First-principles data

ordered Ba0.75Ca0.25TiO3 in Im-3m by SevenNet-0 (machine-learned potential) (remark: doubtful: the cell and its end members may not have kept one structure) -> alloy formation enthalpy from the Pm-3m parent compounds BaTiO3 and CaTiO3 9.132 meV/atom